Computed values

| compound | space group | case | method | result |
|---|---|---|---|---|
| Al2Fe2GaZn | No. 38 | - | r2SCAN meta-GGA | V/N 12.5 A^3/atom |
| AlFeMnMo | No. 99 | +3.6% biaxial strain in the (100) plane | LAK | V/N 13.6 A^3/atom |
| PtS2Se2Sn | No. 156 | - | r2SCAN+rVV10 | V/N 22.5 A^3/atom |
| Cd4MgSeTe4 | No. 44 | - | DFT (PBEsol) | CBM effective mass 0.08 mₑ |